Computed values

r2SCAN-D4//ωB97X-D3(BJ) run on gas-phase dissociative ionization e⁻ + 4-MeOC6H4NH2 → C6H6N⁺ (SMILES Nc1cc[c]cc1) + OCH3 + 2 e⁻, parent molecule: 4-methoxyaniline finished: thermochemical threshold energy at 0 K = 11.44 eV